Calculated properties

According to ωB97M-V/SMD//B3LYP-D4, the third transition state in the aqueous oxidation of the Ge-Si bond of GeH2(OH)-SiH3 (a cluster model of SiGe) by H2O2 with HCl (3 further explicit waters, etchant at 1 mol/L, its parts already together, multistep oxidation; at this point: Ge-O forms, O-O breaks and H transfer) has a Ge(central)–Si(leaving) Wiberg index of 0.21, an IAO partial charge of the central Ge of 0.29 e, a charge of the departing Si atom in the intrinsic atomic orbital basis of 0.92 e and a forming-bond Ge–O Wiberg index of 0.17.
At the ωB97M-V/SMD//B3LYP-D4 level, the second intermediate in the aqueous oxidation of the Ge-Si bond of Ge(OH)2-Si on an edge of a ten-atom cage cut from silicon and capped with H, as on a (100) face, with Si elsewhere (a cluster model of SiGe) by H2O2 (3 further explicit waters, etchant at 1 mol/L, multistep oxidation; at this point: with the bond broken and nothing in its place) shows a Ge(central)–Si(leaving) Wiberg index of 0.19, an IAO partial charge of the central Ge of 0.51 e and a charge of the departing Si atom in the intrinsic atomic orbital basis of 0.61 e.
According to ωB97M-V/SMD//B3LYP-D4, the first transition state (TS1) in the aqueous reaction of H2O with Ge(SiH3)(OH)2-SiH3 (SiGe model cluster, Ge-Si bond cleavage) (4 further explicit waters, in pure water, associative path; at this point: Ge-O forms and 2 H transfers) has a Ge(central)–Si(leaving) Wiberg index of 0.94, an IAO partial charge of the central Ge of 0.85 e, a charge of the departing Si atom in the intrinsic atomic orbital basis of 0.40 e and a forming-bond Ge–O Wiberg index of 0.41.
According to ωB97M-V/SMD//B3LYP-D4, the first intermediate in the aqueous oxidation of the Ge-Si bond of Ge(SiH3)(OH)2-SiH3 (a cluster model of SiGe) by HO2⁻ (2 further explicit waters, etchant at 1 mol/L, multistep oxidation; at this point: with the bond whole) has a Ge(central)–Si(leaving) Wiberg index of 0.57, an IAO partial charge of the central Ge of 0.63 e and a charge of the departing Si atom in the intrinsic atomic orbital basis of 0.76 e.
According to ωB97M-V/SMD//B3LYP-D4, the second transition state in the aqueous oxidation of the Ge-Si bond of GeH(OH)2-SiH3 (a cluster model of SiGe) by H2O2 with NH3 (3 further explicit waters, etchant at 1 mol/L, its parts already together, multistep oxidation; at this point: Ge-O forms, Ge-Si breaks, O-O breaks and 2 H transfers) has a Ge(central)–Si(leaving) Wiberg index of 0.43, an IAO partial charge of the central Ge of 0.74 e, a charge of the departing Si atom in the intrinsic atomic orbital basis of 0.81 e and a forming-bond Ge–O Wiberg index of 0.15.
According to ωB97M-V/SMD//B3LYP-D4, the second transition state in the aqueous oxidation of the Ge-Si bond of Ge(OH)3-SiH3 (a cluster model of SiGe) by peracetic acid (3 further explicit waters, etchant at 1 mol/L, multistep oxidation; at this point: Ge-O forms, O-O breaks and H transfer) has a Ge(central)–Si(leaving) Wiberg index of 0.13, an IAO partial charge of the central Ge of 0.97 e, a charge of the departing Si atom in the intrinsic atomic orbital basis of 0.95 e and a forming-bond Ge–O Wiberg index of 0.23.
According to ωB97M-V/SMD//B3LYP-D4, the first transition state in the aqueous cleavage of the Ge-Si bond of GeH(OH)2-SiH3 (a cluster model of SiGe) by F⁻ with NH4⁺ (3 further explicit waters, etchant at 1 mol/L, its parts already together, associative path; at this point: Ge-F forms) has a Ge(central)–Si(leaving) Wiberg index of 0.95, an IAO partial charge of the central Ge of 1.01 e, a charge of the departing Si atom in the intrinsic atomic orbital basis of 0.42 e and a forming-bond Ge–F Wiberg index of 0.08.
At the ωB97M-V/SMD//B3LYP-D4 level, the intermediate in the aqueous oxidation of the Ge-Si bond of Ge(SiH3)3-SiH3 (a cluster model of SiGe) by H2O2 with HF (3 further explicit waters, etchant at 1 mol/L, its parts already together, multistep oxidation; at this point: with the bond whole) shows a Ge(central)–Si(leaving) Wiberg index of 0.88, an IAO partial charge of the central Ge of -0.32 e and a charge of the departing Si atom in the intrinsic atomic orbital basis of 0.59 e.
At the ωB97M-V/SMD//B3LYP-D4 level, the transition state in the aqueous cleavage of the Ge-Si bond of GeH(SiH3)(OH)-SiH3 (a cluster model of SiGe) by HF with H3O⁺ (3 further explicit waters, etchant at 1 mol/L, its parts already together, direct path with no adduct; at this point: Ge-F forms, Ge-Si breaks and 3 H transfers) shows a Ge(central)–Si(leaving) Wiberg index of 0.15, an IAO partial charge of the central Ge of 1.00 e, a charge of the departing Si atom in the intrinsic atomic orbital basis of -0.12 e and a forming-bond Ge–F Wiberg index of 0.57.